{"formula": "Hg2TeO5", "sg": "Pna21", "xc": "HSE06", "calculated minimum direct band gap [eV]": 1.84}
{"formula": "Na2AuP", "sg": "Cmcm", "xc": "HSE06", "calculated minimum direct band gap [eV]": 0.81}